Computed values

Compound	Space group	Case	Method	Remark	Result
monoclinic YAl$_{3}$N$_{4}$	Cm	K in an interstitial position (K$_{i}$), ordered phase of the alloy	DFT-r2SCAN	-	shortest K–N bond length, q = +1 2.43 Å
orthorhombic Si$_{2}$CN$_{4}$	Aea2	K in an interstitial position (K$_{i}$)	DFT-r2SCAN	this charge state isn't settled	shortest K–N bond length, q = -1 2.61 Å; shortest K–N bond length, q = -3 2.67 Å